According to r²SCAN+rVV10//rev-vdW-DF2, the loss of one H atom from adsorbed CH₃CH₂OH to the Ir(111) surface, leaving CH₃CH₂O* and H*, at a chlorine precoverage of 7.8 atoms per nm² (simulation cell of 1.03 nm² in the surface plane) (remark: not checked against measurements; the layer rearranges into a higher form than its reference, and a lower one may exist; the search may have missed a lower arrangement of the layer) has a reaction energy (each species adsorbed separately) of 1.11 eV. At the PBE0-D3(BJ)//ωB97X-D3(BJ) level, the gas-phase reaction HfCp2Cl2 + Si(NH2)4 → Hf(NH2)Cp2Cl + SiCl(NH2)3 (second reactant: a molecular model of an amino group; surface modeled: silicon nitride) (remark: not checked against measurements) shows a reaction enthalpy at 298 K of 53.5 kJ/mol. At the r²SCAN ΔSCF on r²SCAN+rVV10 geometries level, a surface Al atom (bonded to F and 3 N; 1.7 Å below the adsorbate-free surface's top heavy atom; one of 3 alike) beside intact adsorbed acetylacetone (enol) on AlN(0001) slab with three F adatoms per four first-layer Al atoms (at a coverage of 1.00/nm²) (remark: its lab check passed, but had no case like this; the slab has an unscreened polarization field; the slab's own field lowers the top's lines by roughly 0.55 eV against the substrate's; its calibration, in a metal, may not carry over; a bond of the surface opens) shows a core-level Al 2p3/2 binding energy (from the vacuum level of the adsorbate-free surface, calibrated to one measured line) of 79.65 eV. At the HSE06 ΔSCF level, an N atom (bonded to 1 Si at 1.68 Å and 3 Ga at 1.98 to 2.04 Å; bonded to the added Si; 1.5 Å into the GaN from the interface at the Ga face (0001) of GaN) at a Ga dangling bond (backed by three N) with Si in place of the Ga (charge +2; 1.3 Å into the GaN from the interface at the Ga face (0001) of GaN) in a stack of SiO₂/GaN stack with interfaces on the polar GaN faces (remark: atoms' shifts narrowly missed their lab check; one small model of the interface) shows a core-level N 1s binding-energy shift (relative to the mean line inside the GaN without the defect) of 1.54 eV. At the HSE06 level, interstitial O atom in the vicinity of the a-SiO₂/a-InGaZnO₄ interface (within amorphous InGaZnO₄ at 4.7 Å from interface 1, bonding changes from 1 In + 1 O + 1 Zn at charge +2 to 1 Ga + 1 In + 1 Zn at charge -2) (remark: one site in one model; the glass itself may hold the carrier; not converged with the cell's size; this method missed its lab check; includes rebonding) shows a mass-weighted displacement ΔQ between the charge states (0/-2) of 22.4 amu^½ Å. According to B3LYP-D4/C-PCM with no outer waters, aqueous [La(C3H2O4)(OH)(H2O)6] (distorted dodecahedral, singlet, ligand bound by 1 carboxyl O; ligand, in any protonation state: malonate) has a O-H bond length of the most positive H of 0.970 Å, a zero-point energy of 547.3 kJ/mol and a coordination number of La of 8. According to RPBE on r²SCAN+rVV10 geometries, an MFM capacitor at V = 0 (film: Pca21 Hf₀.₅Zr₀.₅O₂ (001), both electrodes: TiN (111) with N termination) (8 cation planes thick, ordered alloy, rock-salt TiN strained to fit the film, abrupt single-domain model, polarization counted from cubic fluorite, with 1 O added for each outermost cation at its top interface) (remark: not checked against measurements; an electrode reconstructed; sensitive to spin; such voltages were far off in lab checks, mostly with the wrong sign) has a built-in voltage (top electron barrier minus bottom, at zero displacement field) of -0.18 V. According to r2SCAN, an O atom (bonded to 4 In; 3.81 Å from the defect) at an O vacancy (charge +2; the missing O was bonded to 2 In and 1 Zn; nearest metals Zn at 2.3 Å, In at 2.5 Å, In at 2.9 Å, Zn at 3.2 Å and In at 3.2 Å) in a-InZnO (In:Zn = 5:1) (remark: such values missed their lab check; a learned potential made the glass) has a quadrupole coupling C_Q of ¹⁷O of 4.24 MHz and a field-gradient asymmetry η of 0.46. According to HSE06 on r²SCAN geometries, an O atom (bonded to 2 Ga and 1 Zn; 3.18 Å from the defect) at an O vacancy holding two H (charge +2; as one H on metal and a hydroxyl; the missing O was bonded to 2 Ga and 1 Zn; nearest metals Ga at 1.8 Å, Zn at 2.2 Å, Ga at 2.9 Å, Zn at 3.1 Å and Ga at 3.2 Å) in a-GaZnO (Ga:Zn = 1:1) (remark: such values missed their lab check; a learned potential made the glass) has a quadrupole coupling C_Q of ¹⁷O of 5.70 MHz. At the r²SCAN+rVV10 level, the reaction Sc-O + HF → Sc-F + H-O of one molecule with one Sc-O bond in amorphous Sc₂O₃ network (one representative 2.04 Å bond, the attacked scandium having 5 O neighbours and the leaving O having 4 Sc neighbours at 88°, 89° and 134° from the bond, in the reacted configuration) (remark: a learned potential made the glass; other bonds change too; the molecule falls apart with no barrier; the attacked bond doesn't fully break) shows a distance from the attacked Sc to the leaving O of 2.36 Å, a distance from the attacked Sc to the molecule's F of 2.08 Å, a distance from the molecule's F to the transferred H of 2.92 Å and a distance from the leaving O to the transferred H of 0.99 Å. At the PBEsol on rescaled r²SCAN geometries level, one O atom captured by the Ni monovacancy in orthorhombic NiSi (Pnma, #62) (O coordinated by 3 Si) (remark: not checked against measurements) shows a binding energy of interstitial O to the vacancy (positive if they attract, without zero-point energy) of 2.13 eV and a binding energy of interstitial O to the vacancy (positive if they attract, with zero-point energy from r2SCAN) of 2.13 eV. At the harmonic transition-state theory on r²SCAN+rVV10//rev-vdW-DF2 level, the reaction Ru(dmpd)2* → Ru(CH3C(CH2)CC(CH2)CH3)(dmpd)* + H* on Ru(10-11) (dmpd: 2,4-dimethylpentadienyl) (remark: the same calculation in rev-vdW-DF2 missed its lab check on barriers; close to its periodic image, so may depend on the cell's size; the barrier may be far too high, as the path may not begin at the reactant's lowest pose) shows a log10 of the backward rate constant in s⁻¹ (300 °C, per site at unit coverages) of -27.9. At the harmonic transition-state theory on r²SCAN+rVV10//rev-vdW-DF2 level, MoOI₃(a) → MoOI₂(a) + I(a) on the Si-terminated (110) face of Mo₅Si₃ (remark: the same calculation in rev-vdW-DF2 missed its lab check on barriers; the barrier may be too low, as DFT didn't follow the whole path) shows a log10 of the forward rate constant in s⁻¹ (200 °C) of 9.7, a log10 of the forward rate constant in s⁻¹ (300 °C) of 10.2, a log10 of the forward rate constant in s⁻¹ (400 °C) of 10.6 and a log10 of the backward rate constant in s⁻¹ (300 °C, per site at unit coverages) of 0.6. At the r²SCAN on HSE06 geometries level, Ga on Si's site in 3C-SiC (F-43m) (3C polytype, charge 0, spin 1/2, about C3v symmetry, nucleus: C with 3 Si at 1.86 Å and 1 Ga at 2.11 Å, with the most spin) (remark: in a test radical the isotropic part was over 25% off the all-electron value) shows an isotropic ¹³C hyperfine coupling a of 33.4 MHz and an axial ¹³C hyperfine coupling b (A∥ = a + 2b) of 23.3 MHz. At the binary-encounter-Bethe (BEB) theory on G0W0 levels//ωB97X-D3(BJ) level, gaseous InH2Br (name: bromodihydridoindium) (remark: not checked against measurements) shows a total electron-impact ionization cross section at 100 eV of 9.08 Å², a total electron-impact ionization cross section at 200 eV of 7.11 Å², a total electron-impact ionization cross section at 500 eV of 4.22 Å² and a total electron-impact ionization cross section at 1000 eV of 2.58 Å². At the harmonic transition-state theory on optB88-vdW//rev-vdW-DF2 level, the reaction SiH3N(CH3)2* → SiH2N(CH3)2* + H* on Si-terminated MnP-type RhSi(011) (axes b < a < c) precovered with 3.8 PF3 per nm² (simulation cell of 1.58 nm² in the surface plane) (remark: the same calculation in rev-vdW-DF2 missed its lab check on clean surfaces' barriers; the layer rearranges into a higher form than its reference, and a lower one may exist; an adsorbed state may be short-lived; it may split as it lands; may be too fast, as any rise to the separated fragments isn't counted) shows a log10 of the forward rate constant in s⁻¹ (200 °C) of 12.9, a log10 of the forward rate constant in s⁻¹ (300 °C) of 12.9 and a log10 of the forward rate constant in s⁻¹ (400 °C) of 12.9. At the HSE06 level, Si on Hf's site next to interstitial N in monoclinic HfO2 (P21/c) (charge +2, spin 1/2, about C1 symmetry, nucleus: Hf with 7 O at 2.01 to 2.31 Å, 3.18 Å from the atom with the most spin) (remark: the isotropic part lacks core polarization) shows a principal ¹⁷⁷Hf hyperfine value (smallest in size) of 18.5 MHz, a principal ¹⁷⁷Hf hyperfine value (middle in size) of 18.9 MHz and a principal ¹⁷⁷Hf hyperfine value (largest in size) of 27.0 MHz. At the r²SCAN+rVV10 level, the removal of one surface atom as Nb(g) on Nb(110) surface carrying 13.0 adsorbed hydrogen atoms per nm², with no termination before adsorption (lateral cell area of 0.92 nm²) (remark: not checked against measurements; an upper bound) shows a removal energy (at the easiest site found, with any ligands taken from the surface) of 8.50 eV. At the BEEF-vdW on rev-vdW-DF2 geometries level, an ordered monolayer of the carboxylic acid C11H5F17O2 (R-COOH → RCOO* + ½ H2, R = 1H,1H,2H,2H-perfluorodecyl) on (110) face of bare copper (remark: not checked against measurements; a thicker slab binds a little more weakly; a small difference, which magnifies errors) shows a reaction energy per added molecule (on going from 2.79 to 3.19 per nm², negative if favourable) of -1.7 eV and a reaction energy per added molecule (on going from 3.19 to 3.72 per nm², negative if favourable) of -1.9 eV. At the rev-vdW-DF2 level, the band of the twist of CH2 bonded to C and N (mixed with the wag of CH2 bonded to C and N; 4 modes per cell) at the reacting site after the step Hf(NEtMe)4 → Hf(NEtMe)3* + NEtMe* on pristine Si(100) in the p(2×2) asymmetric-dimer structure (lateral cell size 1.2 nm²) (remark: not checked against measurements; the product may have lower forms) shows an infrared intensity (per cell, field normal to the surface) of 1.6 km/mol. According to LAK on r²SCAN geometries, a Ga atom (bonded to 4 O; 2.14 Å from the defect) at an O vacancy with two H 3.9 and 4.1 Å away (charge 0; as two H on metals; the missing O was bonded to 3 Ga; the metals nearest to the vacant site are Ga at 2.1 Å, Ga at 2.1 Å, Ga at 2.8 Å, Ga at 2.9 Å and Ga at 2.9 Å) in a-InGaO (In:Ga = 1:5) (remark: such values missed their lab check; a learned potential made the glass; includes a lasting rearrangement of the glass) has a quadrupole coupling C_Q of ⁷¹Ga of -19.0 MHz. According to optB88-vdW on rev-vdW-DF2 geometries, an ordered monolayer of the carboxylic acid C12H22O2 (R-COOH → RCOO* + ½ H2, R = undec-10-enyl) on bare Al(111) (4.15 molecules per nm², 2 per cell) (remark: this kind of calculation missed its lab check; such changes were mostly too negative; noisy by about 0.05 eV; a thicker slab binds a little more weakly) has a change in work function on coating of -1.24 eV. At the PBEsol on HSE06 geometries level, La on Zr's site next to W on Hf's site in HfZrO4 (Pc) (polar orthorhombic phase, Hf and Zr in alternate (001) planes, charge -3, spin 1, about C1 symmetry, nucleus: O with 2 Zr at 2.14 to 2.22 Å, 1 W at 2.21 Å and 1 Hf at 2.24 Å, 2.21 Å from the atom with the most spin) shows an isotropic ¹⁷O hyperfine coupling a of -2.71 MHz, an axial ¹⁷O hyperfine coupling b (A∥ = a + 2b) of 2.08 MHz, a quadrupole coupling eQVzz/h of ¹⁷O of 1.29 MHz and a net spin on the atom (in its Voronoi cell) of 0.076 electrons. At the ωB97X-D3(BJ) level, the product complex of the gas-phase ligand exchange In(CH3)3 + SnCl4 → In(CH3)2Cl + Sn(CH3)Cl3 (singlet) shows a Sn-C distance (bond that the reaction forms) of 2.10 Å and a Sn-C Mayer bond order (bond that the reaction forms) of 1.09. At the PBEsol level, Ru diffusion along the Σ7 (321)[-111] symmetric tilt grain boundary in fcc Rh (remark: the same calculation in r2SCAN missed its lab check) shows an energy of the substitutional Ru above the most stable state of Ru there of 0.00 eV, an energy of the pair of substitutional Ru and a vacancy on Rh sites above the most stable state of Ru there of 1.08 eV and an energy of the Ru interstitial or interstitialcy above the most stable state of Ru there of 1.78 eV. According to r2SCAN, hexagonal Ge₃N₄ (P6₃/m, #176) (β-Si₃N₄ type, [21̄1̄0] tension, other stress components relaxed) (remark: this method missed its lab check) has a ratio of the ideal strength to the Young's modulus of 0.182. At the HISS + one-dimensional multiphonon theory with HSE06 coupling level, Ga_Al-V_O in alpha-Al₂O₃ (μ_tot(q = +1) = 1 μB, μ_tot(q = 0) = 0 μB) (remark: one charge is never the lowest (negative U); such values missed their lab check badly, and real capture can be far faster) shows a direct multiphonon capture cross-section at 300 K (hole capture at charge 0) of 5.8e-22 cm². At the G0W0@ωB97X-D3(BJ)//ωB97X-D3(BJ) level, gaseous GaMe2(Me-amd) (name: (N,N'-dimethylacetamidinato)dimethylgallium) (remark: not checked against measurements) shows a binding energy of occupied level 8 (counted from the highest, with levels of like energy grouped) of 13.7 eV, a binding energy of occupied level 9 (counted from the highest, with levels of like energy grouped) of 14.2 eV, a binding energy of occupied level 10 (counted from the highest, with levels of like energy grouped) of 14.5 eV, a binding energy of occupied level 11 (counted from the highest, with levels of like energy grouped) of 14.6 eV, a binding energy of occupied level 12 (counted from the highest, with levels of like energy grouped) of 14.8 eV and a binding energy of occupied level 13 (counted from the highest, with levels of like energy grouped) of 15.7 eV. According to LAK on r²SCAN geometries, an O atom (bonded to 3 Ga; 3.38 Å from the defect) at an O vacancy holding one H (charge -1; as H on metal; the missing O was bonded to 1 In and 2 Ga; nearest metals In at 1.8 Å, Ga at 1.8 Å, Ga at 2.4 Å, Ga at 3.2 Å and Ga at 3.3 Å) in amorphous 1:4:1 indium-gallium-zinc oxide (remark: such values missed their lab check; a learned potential made the glass; metals trap two of the electrons, and in HSE06 such forms are almost never as stable as charge +1; the sign means little, as η is near 1) has a quadrupole coupling C_Q of ¹⁷O of 3.88 MHz. According to HSE06 ΔSCF on r²SCAN+rVV10 geometries, an N atom (bonded to H and 2 Si, and to In of the surface) of intact adsorbed SiMe3(NHSiMe3) on clean (110)-oriented InP surface (at a coverage of 0.68/nm²) (remark: not checked against measurements) has a core-level N 1s binding-energy shift (relative to N bonded to H and 2 Si in gaseous SiMe3(NHSiMe3)) of 0.42 eV. At the r²SCAN + T-matrix and Boltzmann transport level, the point defect Mgᵢ in AlSb ([defect] = 1×10²⁰ cm⁻³, q = +2, ignoring scattering from mobile carriers) (remark: this method missed its lab check on dopants that give free carriers; the defect's scattering is probably a little low) shows a mean phonon-defect scattering rate from the force-constant change alone (0.5 THz) of 0.0089 ns⁻¹, a mean phonon-defect scattering rate from the force-constant change alone (1 THz) of 0.24 ns⁻¹, a mean phonon-defect scattering rate from the force-constant change alone (1.5 THz) of 3.9 ns⁻¹, a mean phonon-defect scattering rate from the force-constant change alone (2 THz) of 24 ns⁻¹ and a mean phonon-defect scattering rate from the force-constant change alone (3 THz) of 67 ns⁻¹. According to r²SCAN with HSE06 band edges, the point defect Cᵢ in cubic Al₈SbAs₇ (F4̄3m, #216) (atomically ordered alloy) (remark: a lower state may be missing) has a zero phonon line (electron capture at charge +1) of 1.30 eV, a relaxation energy (electron capture at charge +1) of 0.38 eV, a mean phonon energy (electron capture at charge +1) of 26 meV, a lower bound on the Huang Rhys factor (electron capture at charge +1) of 14.9, a classical barrier to nonradiative capture (electron capture at charge +1) of 0.55 eV and an emission width at 300 K (electron capture at charge +1) of 0.34 eV.